DFT results

Ti2CoAl3 in R-3m, No. 166, under 4 GPa pressure by PBEsol+DMFT => largest lasting moment of a d shell in the paramagnet 0.288 μB, largest instantaneous moment of a d shell 1.652 μB, mass enhancement of the quasiparticles 1.295
cubic perovskite BaNbO3 in Pm-3m by PBEsol+DMFT => largest lasting moment of a d shell in the paramagnet 0.188 μB, largest instantaneous moment of a d shell 1.487 μB, mass enhancement of the quasiparticles 1.239
NbWSi2C4 in P3m1, No. 156 by PBEsol+DMFT => largest lasting moment of a d shell in the paramagnet 0.049 μB, largest instantaneous moment of a d shell 1.629 μB, mass enhancement of the quasiparticles 1.025
Mg2NiGa3 in Pmm2, on the lattice of Mg2PdGa3 by PBEsol+DMFT => largest lasting moment of a d shell in the paramagnet 0.075 μB, largest instantaneous moment of a d shell 0.944 μB, mass enhancement of the quasiparticles 1.147
Sc3Rh2 in P-3m1, No. 164 by PBEsol+DMFT => largest lasting moment of a d shell in the paramagnet 0.020 μB, largest instantaneous moment of a d shell 1.158 μB, mass enhancement of the quasiparticles 1.007
V2S in P4/nmm by PBEsol+DMFT => largest lasting moment of a d shell in the paramagnet 0.207 μB, largest instantaneous moment of a d shell 1.861 μB, mass enhancement of the quasiparticles 1.283
IrRu2 in I4/mmm, No. 139, fixed IrPt2 cell by PBEsol+DMFT => largest lasting moment of a d shell in the paramagnet 0.133 μB, largest instantaneous moment of a d shell 1.619 μB, mass enhancement of the quasiparticles 1.169
BaSr3Co2Pd2N2 in Fmmm, No. 69 by PBEsol+DMFT => largest lasting moment of a d shell in the paramagnet 1.582 μB, largest instantaneous moment of a d shell 1.960 μB
InAuNiSn in P3m1, No. 156 by PBEsol+DMFT => largest lasting moment of a d shell in the paramagnet 0.068 μB, largest instantaneous moment of a d shell 0.959 μB, mass enhancement of the quasiparticles 1.130
γ-TiAl by PBEsol+DMFT => largest lasting moment of a d shell in the paramagnet 0.307 μB, largest instantaneous moment of a d shell 1.659 μB, mass enhancement of the quasiparticles 1.312
TiTaMnIr in F-43m, No. 216 by PBEsol+DMFT => largest lasting moment of a d shell in the paramagnet 0.737 μB, largest instantaneous moment of a d shell 1.981 μB, mass enhancement of the quasiparticles 1.464
RuAl7 in P2/m, No. 10 by PBEsol+DMFT => largest lasting moment of a d shell in the paramagnet 0.077 μB, largest instantaneous moment of a d shell 1.407 μB, mass enhancement of the quasiparticles 1.039
RhNiZn2 in I4/mmm, No. 139 by PBEsol+DMFT => largest lasting moment of a d shell in the paramagnet 0.080 μB, largest instantaneous moment of a d shell 1.014 μB, mass enhancement of the quasiparticles 1.338
VAu in P2_1/m, No. 11 by PBEsol+DMFT => largest lasting moment of a d shell in the paramagnet 0.356 μB, largest instantaneous moment of a d shell 1.961 μB, mass enhancement of the quasiparticles 1.345
W3Fe5 in P4/mmm, No. 123, under 4.5 GPa pressure by PBEsol+DMFT => largest lasting moment of a d shell in the paramagnet 1.456 μB, largest instantaneous moment of a d shell 2.142 μB
ScPtNiIn in I-4m2, No. 119 by PBEsol+DMFT => largest lasting moment of a d shell in the paramagnet 0.134 μB, largest instantaneous moment of a d shell 0.985 μB, mass enhancement of the quasiparticles 1.259
BaCaNb2B8 in Immm, No. 71 by PBEsol+DMFT => largest lasting moment of a d shell in the paramagnet 0.000 μB, largest instantaneous moment of a d shell 1.667 μB, mass enhancement of the quasiparticles 1.024
NbSi3C4 in R3m by PBEsol+DMFT => largest lasting moment of a d shell in the paramagnet 0.155 μB, largest instantaneous moment of a d shell 1.630 μB, mass enhancement of the quasiparticles 1.076
Rh3PtAl4 in Pmmm, No. 47, under 1.5 GPa pressure by PBEsol+DMFT => largest lasting moment of a d shell in the paramagnet 0.041 μB, largest instantaneous moment of a d shell 1.114 μB, mass enhancement of the quasiparticles 1.053
Hg2Mn3S2Te3 in R3m, No. 160 by PBEsol+DMFT (remark: not the ground state) => largest lasting moment of a d shell in the paramagnet 4.583 μB, largest instantaneous moment of a d shell 4.619 μB
Rb2NaTiOF5 in I4mm, No. 107 by PBEsol+DMFT => largest lasting moment of a d shell in the paramagnet 0.021 μB, largest instantaneous moment of a d shell 1.105 μB
NiPdAu2Sn8 in I4/mmm, No. 139 by PBEsol+DMFT => largest lasting moment of a d shell in the paramagnet 0.050 μB, largest instantaneous moment of a d shell 0.966 μB, mass enhancement of the quasiparticles 1.044
Co2FePd5 in I4/mmm, No. 139 by PBEsol+DMFT => largest lasting moment of a d shell in the paramagnet 2.975 μB, largest instantaneous moment of a d shell 3.086 μB
Pt2Fe5Pd in I4/mmm, No. 139 by PBEsol+DMFT => largest lasting moment of a d shell in the paramagnet 2.582 μB, largest instantaneous moment of a d shell 2.811 μB
Cs2AgAuTiS4 in C222, No. 21, under 1 GPa pressure by PBEsol+DMFT => largest lasting moment of a d shell in the paramagnet 0.000 μB, largest instantaneous moment of a d shell 1.497 μB
NbTe in P-6m2, No. 187 by PBEsol+DMFT => largest lasting moment of a d shell in the paramagnet 0.156 μB, largest instantaneous moment of a d shell 1.800 μB, mass enhancement of the quasiparticles 1.162
ordered RuGa0.5Al0.5 in P4/mmm, No. 123 by PBEsol+DMFT => largest lasting moment of a d shell in the paramagnet 0.149 μB, largest instantaneous moment of a d shell 1.438 μB, mass enhancement of the quasiparticles 1.221
Sr2RuGa in R3m, No. 160, (0001)-plane biaxial strain: -1.5% by PBEsol+DMFT => largest lasting moment of a d shell in the paramagnet 0.110 μB, largest instantaneous moment of a d shell 1.373 μB, mass enhancement of the quasiparticles 1.085
MoInO4 in Cmmm, No. 65 by PBEsol+DMFT => largest lasting moment of a d shell in the paramagnet 0.929 μB, largest instantaneous moment of a d shell 1.650 μB
Mn3Mo in Immm, No. 71, (001)-plane biaxial strain: -0.8% by PBEsol+DMFT => largest lasting moment of a d shell in the paramagnet 1.452 μB, largest instantaneous moment of a d shell 2.404 μB, mass enhancement of the quasiparticles 2.699
SrZrRh2 in P4/mmm, No. 123 by PBEsol+DMFT => largest lasting moment of a d shell in the paramagnet 0.034 μB, largest instantaneous moment of a d shell 1.129 μB, mass enhancement of the quasiparticles 1.060
Zr3PdAl3Ge2 in P-62m, No. 189 by PBEsol+DMFT => largest lasting moment of a d shell in the paramagnet 0.000 μB, largest instantaneous moment of a d shell 0.730 μB, mass enhancement of the quasiparticles 1.001